With HISS, we obtain for the point defect Pt$_\text{i}$ in 4H-silicon carbide (spin state with total moment 0 μB for defect charge +2 and 1 μB for defect charge +1) (remark: such values missed their lab check) a vertical emission energy for radiative electron capture at charge state +2 of 2.26 eV, an E$_{opt}$ (vertical), electron photoionization to the conduction band from charge +1 of 3.48 eV, an E$_{em}$^vert (h⁺ capture, initial q = +1) of 0.20 eV and a vertical absorption energy for exciting a valence band electron to the defect at charge +2 of 1.42 eV.
With ωB97X-D3(BJ), we obtain for gaseous Ga(OiPr)2⁺ (singlet, cation of: diisopropoxogallium) a distance between the central Ga atom and a coordinating O atom of 1.719 Å and an angle subtended at Ga by two O atoms of 180 degrees.
Calculations on the etch step (*Ge)(*GeH)(*Si)SiH + H2O(g) → (*Ge)(*GeH)(*Si)Si(OH) + H2(g) (H2O replacing H) on Si$_{0.5}$Ge$_{0.5}$(100)(2×1) with one H per dimer atom (reactant-state bonds at one Si centre: r(Si–H) = 1.49 Å, r(Si–Si) = 2.36 Å, r(Si–Ge) = 2.40/2.45 Å, cell area = 1.22 nm²) with r²SCAN+rVV10 (remark: one random arrangement of the alloy) yield a bond distance of the new Si–O bond in the final state of 1.66 Å.
With DFT (r2SCAN), we obtain for Pt diffusing interstitially in silicon (Si) (path: the lowest for long-range travel, charge 0) (remark: an unconfirmed saddle; this method missed its lab check) a minimum eigenvalue of ΔP$_{ij}$ = P$_{ij}$(saddle) − ⟨P$_{ij}$(ground state)⟩, averaged over orientations, P being the elastic dipole tensor (positive for expansion) of -5.4 eV, an intermediate principal value of the saddle-point elastic dipole tensor relative to the orientation-averaged ground state (positive = expansive) of -2.8 eV and a ΔP$_{max}$, largest principal elastic dipole of the transition state after subtracting the orientation-averaged ground-state dipole (positive for dilatation of the crystal) of -2.0 eV.
Calculations on RuO4 adsorbed on a full inhibitor layer of ethanethiol (bound by EtSH → C2H5S* + ½ H2; 5.0 per nm²) on bare TiN(100) (1.78 nm² cell) with r²SCAN+rVV10 (remark: not checked against measurements; the adsorbed precursor is ionized, so this holds only at about one per cell) yield an adsorption energy of the intact molecule, negative when bound of -0.72 eV.
With r²SCAN ΔSCF on r²SCAN+rVV10 geometries, we obtain for an F atom (bonded to C; one of 2 alike) of intact adsorbed CF2 on amorphous InGaZnO$_{4}$ bearing 6.9 OH groups per square nanometer (at a coverage of 0.86/nm²) (remark: not checked against measurements; one small patch, and a learned potential made the glass; the surface is metastable, as it has a lower form; a bond of the surface opens) a ΔE$_{B}$(F 1s) relative to C-bonded F in CF$_{2}$ gas of -4.19 eV, a F 1s initial-state shift vs. C-bound F in CF$_{2}$(g) of -2.34 eV and a screening term in ΔE$_{B}$(F 1s) relative to C-bound F in CF$_{2}$(g) of -1.85 eV.
Calculations on a free-standing (011) film of 6 cation layers cut from polar orthorhombic (Pca21) HfO2 (polar axis c, 1×2 cell, with 1 × (O²⁻ added on the positive face and O²⁻ taken off on the negative face) per 74 Å² cell) with r²SCAN+rVV10 (remark: not checked against measurements) yield a specific surface energy (mean of both faces) of 1.98 J m⁻², an E$_{rel}$ (reference: bulk monoclinic P21/c) of 810.3 meV per cation, an E$_{rel}$ of the parent crystal (reference: bulk monoclinic P21/c) of 44.8 meV per cation, an energy change relative to the bare film per pair of surface charges added (negative = favorable) of -2.285 eV, a vacuum level on the side the polarization points toward minus that on the opposite side of -0.66 eV and an ionisation potential shift relative to the clean slab (measured from the bulk valence band maximum, averaged over the two faces) of -0.04 eV.
Calculations on the reaction Mo(N(CH3)2)* + O* → Mo(CH3NCH2)* + OH* on Mo(110) with rev-vdW-DF2 (remark: this method missed its lab check) yield a reaction barrier referenced to the separately adsorbed reactants of 1.48 eV.
With DFT (r2SCAN), we obtain for an O atom (bonded to 2 Ga and 1 Zn; 3.03 Å from the defect) at an O vacancy holding one H (charge +1; as H on metal; the missing O was bonded to 1 In and 2 Ga; nearest metals Ga at 2.0 Å, In at 2.0 Å, Ga at 2.4 Å, Ga at 3.5 Å and Zn at 3.5 Å) in amorphous phase of In-Ga-Zn-O with 2:3:1 cation stoichiometry (remark: such values missed their lab check; a learned potential made the glass) a ¹⁷O quadrupole coupling constant (C_Q) of 5.35 MHz and an asymmetry η$_{Q}$ of the quadrupole coupling tensor of 0.33.
With hybrid DFT (HSE06), we obtain for the point defect Re$_\text{Si}$ in alpha-quartz silicon dioxide (energetically preferred configuration in each charge state) (remark: the supercell may bias an open shell's anisotropy; not checked against measurements) a slope of defect formation energy vs. (001) biaxial tensile strain, charge state +2, Fermi level at VBM of 30 meV/%, a lowest slope of formation energy vs. tensile strain among defect orientations, uniaxial stress along [100], charge +2, Fermi level at the valence band maximum of 14 meV/% and a maximum strain derivative of the defect formation energy over orientations, uniaxial tension along [100], charge state +2, Fermi level at the VBM of 16 meV/%.
Calculations on an ordered monolayer of the carboxylic acid C19H38O2 (R-COOH → RCOO* + H*, R = octadecyl, H* on a surface anion) on bare α-Al$_{2}$O$_{3}$(0001) slab (2.56 molecules/nm², 1 per cell) with rev-vdW-DF2 (remark: this kind of calculation missed its lab check; such tilts were far too large; a surface atom has sunk, which raises the work function, and another form may be as low) yield a cant angle of the chains from the surface normal of 61 degrees.
With PBE0-D3(BJ)//ωB97X-D3(BJ), we obtain for the gas-phase dissociative ionization e⁻ + Y(SH)3 → Y(SH)2 + SH⁺ + 2 e⁻ (remark: not checked against measurements) a thermochemical reaction threshold ΔE(0 K) of 14.39 eV.
With LAK on r²SCAN geometries, we obtain for an O atom (bonded to 4 In; 3.99 Å from the defect) at an O vacancy holding one H (charge +1; as H on metal; the missing O was bonded to 3 In and 1 Zn; nearest metals In at 2.1 Å, In at 2.3 Å, Zn at 2.3 Å, In at 2.4 Å and Zn at 3.2 Å) in amorphous phase of In-Ga-Zn-O with 4:2:3 cation stoichiometry (remark: such values missed their lab check; a learned potential made the glass) a ¹⁷O quadrupole coupling constant (C_Q) of -3.19 MHz.
Calculations on loss of one H atom from adsorbed SiH$_{2}$OH to the surface, forming SiHOH* and H*, on Si-terminated Mo$_{5}$Si$_{3}$(110) with rev-vdW-DF2 (remark: this method missed its lab check) yield an activation energy from the adsorbed reactant of 0.60 eV.
Calculations on a free-standing fluorite-type CeO$_{2}$ (Fm-3m) nanosheet with (111) faces and 5 cation layers (H$_{2}$O adsorbed on both faces, 1 per 51 Å² on each) with r²SCAN on r²SCAN+rVV10 geometries (remark: not checked against measurements; sensitive to the arrangement of H) yield an abs(E$_{vac}$(top face) − E$_{vac}$(bottom face)) of 0.01 eV.
Calculations on a single Rh adatom at an A step (with a square microfacet), with Sb in every second site of its edge, of Rh(111) with r²SCAN+rVV10 (remark: this method missed its lab check on metal adatoms; the adatom is metastable, as it's lower once it enters or rearranges the surface; the slab's magnetism may be an artefact; the added element's arrangement is assumed) yield a ΔE$_{ads}$ at the bottom of the step, from the free atom (negative for exothermic adsorption) of -5.185 eV.